Simulation summary

| Formula | System | measured | Method | Calculated largest gap near E_F [eV] | Calculated HOMO-LUMO gap [eV] |
|---|---|---|---|---|---|
| cassiterite (tin dioxide) | neutral vacant O site (VO), 24-atom supercell | undoped SnO2 (P42/mnm): band gap = 3.6 eV (bulk) | GGA-PBE | 0.927 | 0.927 |